Calculated properties

PtPdSi$_2$ (#31)
functional: DFT (PBE)
DOS within ~0.2 eV of E$_F$: 0.239 states/eV per atom

NbVCSn (Pmm2), at 10 GPa
functional: DFT (PBE)
DOS within ~0.2 eV of E$_F$: 0.592 states/eV per atom

PtSn$_4$ (#68)
functional: revPBE
DOS within ~0.2 eV of E$_F$: 0.312 states/eV per atom

Hf$_2$Zr$_2$TiN$_5$ (#166)
functional: DFT (PBE)
DOS within ~0.2 eV of E$_F$: 0.367 states/eV per atom

Ba$_3$CaAs$_2$O (#123), cell parameters taken from Ba$_3$CaP$_2$O
functional: DFT (r2SCAN)
DOS within ~0.2 eV of E$_F$: 0.133 states/eV per atom

TaWSi4 (Cmmm)
functional: DFT (PBE)
DOS within ~0.2 eV of E$_F$: 0.239 states/eV per atom

LaAl2Ga2 (P-3m1)
functional: DFT (PBE)
DOS within ~0.2 eV of E$_F$: 0.504 states/eV per atom
directionally averaged bare plasma frequency: 4.348 eV
basal-plane Drude plasma energy ħω_p: 4.231 eV
unscreened plasma frequency along c: 4.572 eV
direction-averaged ρλ: 15.91 10⁻¹⁶ Ω m²
ρλ perpendicular to the c-axis: 16.31 10⁻¹⁶ Ω m²

cubic perovskite strontium cobaltite, -1% (111) biaxial strain
functional: DFT (PBEsol)
DOS within ~0.2 eV of E$_F$: 0.655 states/eV per atom
near-E$_F$ spin polarization: -74.96 %
largest atomic spin magnetic moment: 1.813 μ_B
strain energy: 2.605 meV atom⁻¹
mean in-plane stress σ$_∥$ (positive = tensile): -3.634 GPa
expt.: SrCoO3 (cubic perovskite, Pm-3m): ordered moment 2.5 μB (single crystal, for Co, high-pressure synthesis)

Co4GeTi (P-6m2), at 20 GPa
functional: DFT (r2SCAN)
DOS within ~0.2 eV of E$_F$: 0.801 states/eV per atom

CeB$_3$C$_3$ (#160)
functional: DFT (r2SCAN)
remark: doubtful
DOS within ~0.2 eV of E$_F$: 0.216 states/eV per atom
near-E$_F$ spin polarization: 43.89 %

Si$_2$CGe (#156), pressure: 2 GPa
functional: rev-vdW-DF2
DOS within ~0.2 eV of E$_F$: 0.256 states/eV per atom
mean Fermi velocity ⟨v$_F$⟩: 5.750 10⁵ m/s

NiAg$_2$In (#156)
functional: RPBE
DOS within ~0.2 eV of E$_F$: 0.587 states/eV per atom
mean Fermi velocity ⟨v$_F$⟩: 5.203 10⁵ m/s
G$_H$: 22.94 GPa
polycrystalline Young's modulus (Hill): 62.75 GPa
elastic modulus C$_{11}$: 98.39 GPa
elastic modulus C$_{12}$: 67.86 GPa